First-principles data

M-NbGdO$_{4}$, point defect Br$_\text{O}$ (3-fold site), site fraction 1/16 by DFT-PBEsol → cell parameter a 7.218 Å, unit-cell parameter b 11.35 Å, unit-cell edge length c 5.182 Å, mean nearest-neighbor distance d$_{NN}$ of the dopant site 2.520 Å, ΔV$_{atom}$/V$_{atom}$ 6.350 %
ZrAuGa (P-6m2), (11-20) surface, 4.3 Å film by DFT-r2SCAN → average nearest-neighbor distance 2.752 Å, separation of the film's two opposite outermost atomic planes 2.641 Å, min. internuclear distance 2.702 Å
BaS$_{3}$ (barium sulfide) (P2$_{1}$2$_{1}$2), point defect La$_\text{Ba}$ (10-fold site), site fraction 1/8 by DFT-r2SCAN → cell parameter a 8.386 Å, unit-cell parameter b 10.02 Å, unit-cell edge length c 5.025 Å, mean dopant–neighbour distance over the 10 closest atoms 3.099 Å, ΔV$_{atom}$/V$_{atom}$ -2.811 %
CaLaAgSe$_{3}$ (calcium lanthanum silver selenide) (P2$_{1}$/m), point defect V$_\text{Se}^{×}$ (next to 1 Ag), 24 atoms per supercell, pure elements as reference by DFT-PBEsol → formation enthalpy 3.25 eV
YAu$_{3}$ intermetallic (Pmmn) by r²SCAN+rVV10 → electronic DOS in a window of about ±0.4 eV centered on the Fermi energy 0.337 states/eV per atom
Ru$_{2}$CoAg intermetallic (P3m1) by MACE-MPA-0 (machine-learned potential) (remark: without LO-TO splitting) → top zone-centre optical mode 200 cm⁻¹
BaMgS$_{2}$ (barium magnesium sulfide), film with its surfaces parallel to the (001) planes, film thickness ~9 Å, plane indexed on the ordered lattice by DFT (LDA) → theoretical direct gap E$_{g}$,dir 2.022 eV
La$_{8}$Rh$_{3}$Co intermetallic (R-3m), point defect V$_\text{La}^{×}$ (next to 3 Rh), 24 atoms per supercell, pure elements as reference by DFT-HSE06 (remark: doubtful: it includes the strain energy of another functional's geometry) → formation enthalpy 2.28 eV
Nb$_{5}$TiC$_{6}$ (niobium titanium carbide) (C2/m), (0 1 0)-oriented surface, 9.4 Å thin film by PET-OMat-S (machine-learned potential) → surface energy σ 2.92 J/m2
CoTeI, point defect V$_\text{I}^{×}$ in a sheet, simulation box of 36 atoms by WC → theoretical electronic gap between occupied and empty levels 0.000 eV
Pb5Se2Te3 (I4/mmm), (100) surface, 8.9 Å film by DFT-HSE06 → theoretical direct gap E$_{g}$,dir 1.368 eV
LaIr$_{2}$Ge (lanthanum iridium germanide) (I4$_{1}$/amd) by MACE-MPA-0 (machine-learned potential) → Hill shear modulus 42.90 GPa, Young's modulus (Voigt–Reuss–Hill average) 116.8 GPa, single-crystal elastic constant C11 190.4 GPa, single-crystal elastic constant C12 96.02 GPa, single-crystal elastic constant C13 120.8 GPa, single-crystal elastic constant C33 220.1 GPa
CoNi$_{2}$InSb (cobalt nickel indium antimonide) (P-6m2), (11-20)-oriented surface, 4.1 Å thin film by SCAN+rVV10 (remark: doubtful: it includes the strain energy of another functional's geometry) → surface energy σ 1.37 J/m2
Mn$_{3}$Si (manganese silicide) (Pmmn), point defect V$_\text{Mn}^{×}$ (site 1 of 2), simulation box of 32 atoms by DFT-r2SCAN (remark: doubtful: the cell may not be fully relaxed) → mean outward relaxation of the nearest neighbours around the defect -0.058 Å, maximum displacement of a host atom from its unrelaxed position 0.269 Å
BNbO$_{4}$ (F-43m), point defect P$_\text{O}$, site fraction 1/16 by TASK → net magnetic moment of the simulation cell (spin only) 0.997 μB, largest local spin magnetic moment μ$_{spin}$ 0.388 μB
CsTaI$_{6}$ (cesium tantalum iodide) (C2/c), point defect V$_\text{Ta}^{×}$, simulation box of 32 atoms by DFT-HSE06 (remark: doubtful: the cell, or its vacuum, may be too small for this result) → theoretical max. energy gap near E$_{F}$ 0.858 eV
α-Ta5Si3 (I4/mcm), Sn substituting for Ta (11-fold site), 10% Sn by rev-vdW-DF2 → electronic DOS in a window of about ±0.4 eV centered on the Fermi energy 0.395 states/eV per atom
La$_{2}$P$_{2}$SeS (Pnma) by DFT-r2SCAN → ΔH$_{f}$ -1.83 eV atom⁻¹
Ga$_{7}$P$_{6}$As (R3m), point defect Zn$_\text{Ga}$ (site 6 of 7), site fraction 1/21 by PET-OMat-S (machine-learned potential) → substitution energy E$_{sub}$ 0.53 eV
Co$_{2}$NiGa$_{3}$ intermetallic (P4/mmm) by DFT-r2SCAN → electronic DOS in a window of about ±0.4 eV centered on the Fermi energy 0.472 states/eV per atom
LaAuS$_{2}$ (lanthanum gold sulfide) (R-3m) by DFT-HSE06 → cell parameter a 4.457 Å, unit-cell edge length c 21.74 Å, crystallographic density D$_{x}$ 5.327 g/cc, average nearest-neighbor distance 2.439 Å
SrHgPb intermetallic (P6$_{3}$mc), (11-20)-oriented surface, 5.0 Å thin film by DFT-PBEsol → surface energy σ 0.70 J/m2
HgO (mercury oxide) (P3$_{2}$21), point defect Cu$_\text{Hg}$, site fraction 1/12 by HSE06+D3 → cell parameter a 3.650 Å, unit-cell edge length c 8.771 Å, mean dopant–neighbour distance over the 2 closest atoms 1.882 Å, ΔV$_{atom}$/V$_{atom}$ -2.727 %
SnCl$_{2}$ (tin chloride) (C2/m) by r²SCAN+rVV10 → hole effective mass m$_{h}$* harmonically averaged over directions 1.571 mₑ